the gas-phase reaction MoO₂F₂ + HCl → MoO₂ClF + HF was studied in ωB97M-V//ωB97X-D3(BJ) (remark: this method missed its lab check on transition metals' reaction enthalpies), where its H(products) − H(reactants) at 298 K equals 4.0 kJ mol⁻¹, its reaction Gibbs energy Δ_rG at 100 °C and 1 bar equals 2.5 kJ mol⁻¹, its reaction Gibbs energy Δ_rG at 200 °C and 1 bar equals 2.1 kJ mol⁻¹, its reaction Gibbs energy Δ_rG at 300 °C and 1 bar equals 1.6 kJ mol⁻¹ and its reaction Gibbs energy Δ_rG at 400 °C and 1 bar equals 1.1 kJ mol⁻¹.
Within ωB97M(2)//PBE0-D3(BJ), the gas-phase reaction Al(CH3CH(CH2)CH3)2(hfac) → Al(CH3CH(CH2)CH3)2 + hfac (hfac: hexafluoroacetylacetonate) (remark: not checked against measurements) is found to have a 298 K enthalpy of reaction of 587.1 kJ mol⁻¹.
Within CCSD(T)//PBE0-D3(BJ), the gas-phase reaction Co(tmeda)Cl2 → CoCl2 + tmeda (tmeda: tetramethylethylenediamine) (remark: not checked against measurements) is found to have a 298 K enthalpy of reaction of 244.2 kJ mol⁻¹.
the gas-phase reaction SiI3OCH(CH2N(CH3)2)(CH3) → SiI3OCH(CH2NCH3)(CH3) + CH3 was studied in ωB97M(2)//PBE0-D3(BJ) (remark: not checked against measurements; a species has a lower, rearranged form), where its 298 K enthalpy of reaction equals 314.6 kJ mol⁻¹.
the gas-phase reaction C2H6 → C2H5 + H was studied in rev-vdW-DF2//PBE0-D3(BJ) (remark: not checked against measurements), where its 298 K enthalpy of reaction equals 418.2 kJ mol⁻¹.
the homogeneous gas reaction SiHCl₃ + CH₃ → SiCl₃ + CH₄ (abstraction route) was studied in CCSD(T)//ωB97X-D3(BJ), where its H(products) − H(reactants) at 298 K equals -47.5 kJ mol⁻¹.
the gas-phase reaction Sn(OMe)2 → SnH(OMe) + HCHO was studied in ωB97M(2)//PBE0-D3(BJ) (remark: not checked against measurements), where its molar enthalpy of reaction, Δ_rH_m, at 298 K equals 175.7 kJ mol⁻¹.
the gas-phase reaction Ir(Me-amd)(CO)2 → Ir(CO)2 + Me-amd (Me-amd: N,N'-dimethylacetamidinate) was studied in r2SCAN+rVV10//PBE0-D3(BJ) (remark: not checked against measurements; spin-orbit coupling is treated only roughly), where its 298 K enthalpy of reaction equals 413.7 kJ mol⁻¹.
Within r2SCAN-D4//ωB97X-D3(BJ), the gas-phase reaction TiCl4 + cyclo[CH2SiH2CH2SiH2] → Ti(CH2SiH2CH2SiH2Cl)Cl3 (second reactant: a molecular model of a carbosilane ring of two Si; surface modeled: a low-k organosilicate) (remark: not checked against measurements) is found to have a H(products) − H(reactants) at 298 K of -33.6 kJ mol⁻¹.
the exchange of ligands between AlH(CH₃)₂(g) and SiH₃N(CH₃)₂(g) producing AlH(N(CH₃)₂)(CH₃)(g) and SiH₃CH₃(g) was studied in PW6B95-D3(BJ)//ωB97X-D3(BJ) (remark: not checked against measurements), where its H(products) − H(reactants) at 298 K equals -51.1 kJ mol⁻¹.
the gas-phase reaction CH3CH(CH3)CHC(CH3)CH3 → Hdmpd + H2 (Hdmpd: 2,4-dimethyl-1,3-pentadiene) was studied in rev-vdW-DF2//PBE0-D3(BJ) (remark: not checked against measurements), where its 298 K enthalpy of reaction equals 101.1 kJ mol⁻¹.
the gas-phase reaction Ti(NEt2)4 + SiH4 → TiH(NEt2)3 + SiH3(NEt2) was studied in ωB97M-V//PBE0-D3(BJ) (remark: not checked against measurements), where its molar enthalpy of reaction, Δ_rH_m, at 298 K equals 43.5 kJ mol⁻¹, its Δ_rG (298 K, 1 bar) equals 28 kJ mol⁻¹, its Δ_rG (500 K, 1 bar) equals 18 kJ mol⁻¹ and its Δ_rG (700 K, 1 bar) equals 8 kJ mol⁻¹.
the gas-phase reaction Sc(iBu)3 → ScH(iBu)2 + Me2C=CH2 was studied in ωB97M(2)//PBE0-D3(BJ) (remark: not checked against measurements), where its molar enthalpy of reaction, Δ_rH_m, at 298 K equals 106.3 kJ mol⁻¹.
Within r2SCAN-D4//ωB97X-D3(BJ), the gas-phase reaction Si(OCH3)3(CH2CH2CH3) + cyclo[OSiH2OSiH2OSiH2] → Si(OCH3)2(CH2CH2CH3)(OSiH2OSiH2OSiH2OCH3) (second reactant: a molecular model of a siloxane ring of three Si; surface modeled: silica) (remark: not checked against measurements) is found to have a H(products) − H(reactants) at 298 K of -56.1 kJ mol⁻¹.
Within PBE0-D3(BJ), the gas-phase reaction Ru(allyl)2(CO)2 + H2 → Ru(allyl)H(CO)2 + propene (remark: not checked against measurements) is found to have a molar enthalpy of reaction, Δ_rH_m, at 298 K of 24.7 kJ mol⁻¹ and an entropy of reaction at 298 K and 1 bar of 80 J/(mol K).
the gas-phase reaction SiF4 → SiF3 + F was studied in ωB97M-V//PBE0-D3(BJ), where its 298 K enthalpy of reaction equals 681.2 kJ mol⁻¹.
Within PW6B95-D3(BJ)//ωB97X-D3(BJ), the gas-phase reaction Ru(C2H5)Cp(CO) + Si(OH)3(Si(OH)3) → Ru(Si(OH)3)2(C2H5)Cp(CO) (second reactant: a molecular model of an oxygen vacancy, which is an Si-Si bond; surface modeled: silica) (remark: not checked against measurements) is found to have a H(products) − H(reactants) at 298 K of -154.7 kJ mol⁻¹.
the gas-phase reaction CH2CHCHCH2 → CH2CHCCH2 + H was studied in r2SCAN+rVV10//PBE0-D3(BJ), where its 298 K enthalpy of reaction equals 389.4 kJ mol⁻¹.
Within ωB97M(2)//PBE0-D3(BJ), the gas-phase reaction CH3C(CH2)OH → CH3C(CH2)O + H is found to have a 298 K enthalpy of reaction of 353.7 kJ mol⁻¹.
Within PW6B95-D3(BJ)//ωB97X-D3(BJ), RhF₆ + AlCl₃ → RhClF₅ + AlCl₂F (gas-phase ligand exchange) (remark: not checked against measurements) is found to have a H(products) − H(reactants) at 298 K of -70.8 kJ mol⁻¹.
the gas-phase reaction RhCl₃ + CH₃OH → Rh(CH₃O)Cl₂ + HCl was studied in ωB97M-V//ωB97X-D3(BJ) (remark: this method missed its lab check on transition metals' reaction enthalpies; a ground state's spin is unsure), where its H(products) − H(reactants) at 298 K equals 16.9 kJ mol⁻¹, its reaction Gibbs energy Δ_rG at 100 °C and 1 bar equals 22.5 kJ mol⁻¹, its reaction Gibbs energy Δ_rG at 200 °C and 1 bar equals 24.1 kJ mol⁻¹, its reaction Gibbs energy Δ_rG at 300 °C and 1 bar equals 25.6 kJ mol⁻¹ and its reaction Gibbs energy Δ_rG at 400 °C and 1 bar equals 27.1 kJ mol⁻¹.
Within r2SCAN-D4//PBE0-D3(BJ), the gas-phase reaction ZrEtCl3 → ZrHCl3 + C2H4 (remark: not checked against measurements) is found to have a molar enthalpy of reaction, Δ_rH_m, at 298 K of 150.2 kJ mol⁻¹.
Within r2SCAN-D4//PBE0-D3(BJ), the gas-phase reaction TeHCl → Te + HCl (remark: not checked against measurements; spin-orbit coupling is treated only roughly) is found to have a molar enthalpy of reaction, Δ_rH_m, at 298 K of 93.6 kJ mol⁻¹.
Within CCSD(T)//PBE0-D3(BJ), the gas-phase reaction InMe3 + HF → InMe2F + CH4 (remark: not checked against measurements) is found to have a molar enthalpy of reaction, Δ_rH_m, at 298 K of -110.1 kJ mol⁻¹.